At the r2SCAN+rVV10 level, vanadium dissolved at low concentration in palladium ditelluride (space group No. 164) (remark: it replaces Pd; with a chemical potential of -1.05 eV for the replaced atom) shows a heat of solution from its element of -1.02 eV. At the r²SCAN level, rhodium dissolved at low concentration in Pd8Te (space group No. 139) (remark: it replaces Te; with a chemical potential of -1.25 eV for the replaced atom) shows a heat of solution from its element of 0.27 eV. According to r²SCAN, a dilute O-for-N substitution (O_N) in CNTi2 (space group No. 123) (remark: with a chemical potential of -2.87 eV for the replaced atom) has a heat of solution from its element of -4.78 eV. At the r²SCAN level, magnesium dissolved at low concentration in N4Ti3Zr (space group No. 221) (remark: it replaces Zr; with a chemical potential of -2.88 eV for the replaced atom) shows a heat of solution from its element of -1.87 eV. At the r²SCAN level, copper dissolved at low concentration in CoRu3 (space group No. 187) (remark: it replaces Co; with a chemical potential of 0.0 eV for the replaced atom) shows a heat of solution from its element of 0.23 eV. At the r²SCAN level, selenium dissolved at low concentration in AlHf2Si2 (space group No. 71) (remark: it replaces Si; with a chemical potential of 0.0 eV for the replaced atom) shows a heat of solution from its element of 1.46 eV. According to r²SCAN, indium dissolved at low concentration in Ag2Al7Y3 (space group No. 166) (remark: it replaces Al; with a chemical potential of -0.44 eV for the replaced atom) has a heat of solution from its element of -0.08 eV. According to r²SCAN, tungsten dissolved at low concentration in rock-salt titanium mononitride (remark: it replaces Ti; with a chemical potential of -2.86 eV for the replaced atom) has a heat of solution from its element of 0.89 eV. According to r²SCAN, tungsten dissolved at low concentration in Al5Co2 (space group No. 194) (remark: it replaces Co; with a chemical potential of -1.24 eV for the replaced atom) has a heat of solution from its element of 0.94 eV. At the r²SCAN level, rhodium dissolved at low concentration in hexagonal close-packed titanium (remark: it replaces Ti) shows a heat of solution from its element of -0.95 eV, a heat of solution at saturation of 1.05 eV, a change of volume of -6.1 Å³ per solute atom and a strongest binding with a neighbouring vacancy of 0.32 eV. At the r²SCAN level, silicon dissolved at low concentration in CoIn3Y8 (space group No. 186) (remark: it replaces Co; with a chemical potential of -0.69 eV for the replaced atom) shows a heat of solution from its element of -1.51 eV. According to r²SCAN, a dilute Al solute in η-AuSn4 (space group Ccce) (remark: it replaces Sn; with a chemical potential of 0.0 eV for the replaced atom) has a heat of solution from its element of -0.01 eV. At the r²SCAN level, titanium dissolved at low concentration in A15 triniobium germanide (remark: it replaces Ge; with a chemical potential of -1.53 eV for the replaced atom) shows a heat of solution from its element of -0.82 eV. At the r²SCAN level, a dilute Al solute in C40 TaSi2 (space group P6222) (remark: it replaces Si; with a chemical potential of -0.22 eV for the replaced atom) shows a heat of solution from its element of -0.15 eV. At the r²SCAN level, a dilute Sb solute in V3CP (space group Cmcm) (remark: it replaces P; with a chemical potential of -1.99 eV for the replaced atom) shows a heat of solution from its element of 1.09 eV. At the r²SCAN level, silicon dissolved at low concentration in AsCoO3ScSr2 (space group No. 129) (remark: it replaces Sc; with a chemical potential of -4.69 eV for the replaced atom) shows a heat of solution from its element of -2.28 eV. At the r²SCAN level, aluminum dissolved at low concentration in chromium tetraboride (space group No. 58) (remark: it replaces Cr; with a chemical potential of -1.36 eV for the replaced atom) shows a heat of solution from its element of 1.98 eV. According to r²SCAN, aluminum dissolved at low concentration in NaCl-type manganese mononitride (remark: it replaces Mn; with a chemical potential of -0.57 eV for the replaced atom) has a heat of solution from its element of -1.89 eV. At the r²SCAN level, aluminum dissolved at low concentration in HfMnSb2 (space group No. 164) (remark: it replaces Mn; with a chemical potential of -0.35 eV for the replaced atom) shows a heat of solution from its element of 0.17 eV. At the r²SCAN level, copper dissolved at low concentration in L12 Ni3Pt (space group No. 221) (remark: it replaces Ni; with a chemical potential of -0.05 eV for the replaced atom) shows a heat of solution from its element of 0.00 eV. According to r²SCAN, yttrium dissolved at low concentration in body-centered tetragonal indium metal (remark: it replaces In) has a heat of solution from its element of -1.57 eV, a heat of solution at saturation of 0.54 eV and a change of volume of -4.0 Å³ per solute atom. At the r²SCAN level, iridium dissolved at low concentration in CsCl-type ruthenium monosilicide (remark: it replaces Ru; with a chemical potential of -0.78 eV for the replaced atom) shows a heat of solution from its element of -0.19 eV. At the r²SCAN level, copper dissolved at low concentration in CrNb4S8 (space group No. 194) (remark: it replaces Cr; with a chemical potential of -2.48 eV for the replaced atom) shows a heat of solution from its element of -0.54 eV. At the r²SCAN level, niobium dissolved at low concentration in Ni2Zn20Zr (space group No. 227) (remark: it replaces Zr; with a chemical potential of -2.37 eV for the replaced atom) shows a heat of solution from its element of -1.30 eV.